crystal, symmetry, functional, result
LaLu2N3, P63/mmc, r2SCAN meta-GGA, formation enthalpy -1.8 eV per atom
Co₄Ge₂MnTi, "I4₁/amd, tetragonal", r2SCAN meta-GGA, B0 203 GPa
Ac₄F₁₀Hf₄Ni₄PtSb₂Sn₃, "P3m1, trigonal", HSE06 hybrid DFT, magnetic moment 0.0 μ_B/atom
Ni₂O₄Pd, "Cmmm, orthorhombic", r2SCAN+U, B0 144 GPa